Simulation summary

When Bi2GeO5 (Cmc21) is calculated with r2SCAN (remark: signs depend on the cell's orientation), the piezoelectric strain tensor component d15 is -8.0 pC/N, the piezoelectric strain tensor component d24 is 35.8 pC/N, the piezoelectric strain tensor component d31 is 0.6 pC/N, the piezoelectric strain tensor component d32 is 14.2 pC/N and the piezoelectric strain tensor component d33 is 23.6 pC/N.

When Ba8Bi4O17 (P1) is calculated with r2SCAN (remark: signs depend on the cell's orientation), the piezoelectric strain tensor component d31 is -0.1 pC/N, the piezoelectric strain tensor component d32 is -2.8 pC/N, the piezoelectric strain tensor component d33 is 5.7 pC/N, the piezoelectric strain tensor component d34 is -1.1 pC/N, the piezoelectric strain tensor component d35 is -1.1 pC/N and the piezoelectric strain tensor component d36 is -3.8 pC/N.

We ran r2SCAN on gallogermanate iodide sodalite (Na4Ga3Ge3O12I) (remark: signs depend on the cell's orientation) and found that its piezoelectric strain tensor component d14 is 8.9 pC/N.

We ran r2SCAN on AlAsO4 (I-4) (remark: signs depend on the cell's orientation) and found that its piezoelectric strain tensor component d14 is 4.0 pC/N, its piezoelectric strain tensor component d15 is -4.7 pC/N, its piezoelectric strain tensor component d31 is -1.9 pC/N and its piezoelectric strain tensor component d36 is 13.8 pC/N.